DFT results

bare α-quartz SiO2(0001), closed by siloxane bridges, recoil ejection of Si from the surface, PKA: Si with 4 Si–O bonds to the surface, depth from topmost atom: 0.63 Å, direction: outward normal, cell: 1.44 nm², temperature: 0 K; r2SCAN meta-GGA; mean length of its Si-O bonds to the surface (before the kick) 1.61 Å; Bader charge of the kicked Si (before the kick) 3.22 e; mean Bader charge of the O bonded to it (before the kick) -1.61 e